First-principles data

According to MACE-MPA-0 (machine-learned potential), PtCo2NiSi4 (Pm) has a volume of 12.7 Å³/atom.